DFT results

* HKRb2Te [P4/mmm]: WC Debye temperature from elastic constants 185.3 K
* In3Pd2 [P-3m1], -0.8% biaxial strain in the (0001) plane: HSE03 (remark: doubtful: the k-mesh, or the interpolation on it, may be too coarse; without LO-TO splitting) maximum zone-center phonon frequency (no LO-TO splitting) 180 cm-1